DFT results

According to r2SCAN+U, Ca2TaMoO6 (calcium tantalum molybdenum oxide) (space group C2/m) has an unsigned quadrupole coupling constant (QCC) of Ta of 318 MHz, a highest NQR transition frequency for Ta of 68.1 MHz, an EFG V_zz (Mo) of -1.98 ×10²¹ V/m², a molybdenum electric field gradient (EFG) asymmetry parameter of 0.54, an unsigned quadrupole coupling constant (QCC) of Mo of 1.05 MHz and a highest NQR transition frequency for Mo of 0.301 MHz.
At the r2SCAN level, CuScSnSe3 (copper scandium tin selenide) (space group P2_1/m) shows an unsigned quadrupole coupling constant (QCC) of Sc of 6.04 MHz, a highest NQR transition frequency for Sc of 1.28 MHz, an EFG V_zz (Sn) of -3.14 ×10²¹ V/m² and a tin electric field gradient (EFG) asymmetry parameter of 0.88.
At the r2SCAN+U+rVV10 level, RbCuCl3 (rubidium copper chloride) (space group C2/c) shows an unsigned quadrupole coupling constant (QCC) of Cu of 84.3 MHz and a highest NQR transition frequency for Cu of 42.8 MHz.
According to r2SCAN, intermetallic VNiIr6 (space group Fmmm) has an unsigned quadrupole coupling constant (QCC) of Ni of 9.66 MHz and a highest NQR transition frequency for Ni of 5.14 MHz.
According to r2SCAN+U, Ca2V(HPO4)2(PO4)·H2O (space group C2/c) has an unsigned quadrupole coupling constant (QCC) of V of 10.2 MHz and a highest NQR transition frequency for V of 2.10 MHz.
According to r2SCAN, CsScSn2F8 (cesium scandium tin fluoride) (space group P-1) has an unsigned quadrupole coupling constant (QCC) of Sc of 8.79 MHz, a highest NQR transition frequency for Sc of 1.73 MHz, an EFG V_zz (Sn) of -25.2 ×10²¹ V/m² and a tin electric field gradient (EFG) asymmetry parameter of 0.23.
At the r2SCAN+rVV10 level, Sr3GaO (space group Pm-3m) shows an unsigned quadrupole coupling constant (QCC) of Ga of 14.4 MHz, a highest NQR transition frequency for Ga of 7.22 MHz, an EFG V_zz (O) of -0.76 ×10²¹ V/m², an oxygen electric field gradient (EFG) asymmetry parameter of 0.00, an unsigned quadrupole coupling constant (QCC) of O of 0.469 MHz and a highest NQR transition frequency for O of 0.141 MHz.
At the r2SCAN level, intermetallic LaNi4Al8 (space group I4/mmm) shows an unsigned quadrupole coupling constant (QCC) of Ni of 9.98 MHz and a highest NQR transition frequency for Ni of 5.08 MHz.
According to r2SCAN, Sr2Pt4SbAs3 (space group P-4m2) has an unsigned quadrupole coupling constant (QCC) of Sb of 190 MHz and a highest NQR transition frequency for Sb of 57.1 MHz.
According to r2SCAN, RbTaWO6 (rubidium tantalum tungsten oxide) (space group Ima2) has an unsigned quadrupole coupling constant (QCC) of Ta of 1023 MHz, a highest NQR transition frequency for Ta of 217 MHz, an EFG V_zz (W) of 34.7 ×10²¹ V/m² and a tungsten electric field gradient (EFG) asymmetry parameter of 0.08.
According to r2SCAN, intermetallic GaAlBi (space group P2_1/m) has an unsigned quadrupole coupling constant (QCC) of Al of 5.26 MHz, a highest NQR transition frequency for Al of 1.58 MHz, an EFG V_zz (Bi) of 32.2 ×10²¹ V/m², a bismuth electric field gradient (EFG) asymmetry parameter of 0.68, an unsigned quadrupole coupling constant (QCC) of Bi of 328 MHz and a highest NQR transition frequency for Bi of 52.6 MHz.
At the r2SCAN level, K3GdGe3O8(OH)2 (space group Pnma) shows an unsigned quadrupole coupling constant (QCC) of H of 0.184 MHz and a highest NQR transition frequency for H of 0.143 MHz.
At the r2SCAN level, intermetallic ZrNbCu (space group P4/nmm) shows an unsigned quadrupole coupling constant (QCC) of Nb of 43.7 MHz, a highest NQR transition frequency for Nb of 7.29 MHz, an EFG V_zz (Cu) of 0.42 ×10²¹ V/m², a copper electric field gradient (EFG) asymmetry parameter of 0.00, an unsigned quadrupole coupling constant (QCC) of Cu of 2.25 MHz and a highest NQR transition frequency for Cu of 1.13 MHz.
At the r2SCAN level, CeEuOS2 (space group P4/nmm) shows an unsigned quadrupole coupling constant (QCC) of O of 0.130 MHz and a highest NQR transition frequency for O of 0.039 MHz.
At the r2SCAN level, Pd7CuSb2 (palladium copper antimonide) (space group I4/mmm) shows an unsigned quadrupole coupling constant (QCC) of Sb of 112 MHz and a highest NQR transition frequency for Sb of 33.6 MHz.
At the r2SCAN level, K2NaAsO4 (space group P21/m) shows an unsigned quadrupole coupling constant (QCC) of As of 13.9 MHz and a highest NQR transition frequency for As of 7.16 MHz.